Computed values

Compound, Symmetry, Method, Remark, Gap slope with pressure [meV/GPa], Calculated gap slope with log volume [eV], Calculated least direct gap slope with log volume [eV], Hydrostatic bulk modulus [GPa]
C₁₄H₁₁ErN₂O₁₁, "P-1, #2", r2SCAN+rVV10, 4f levels left out, -46.2, 1.10, 0.60, 23.7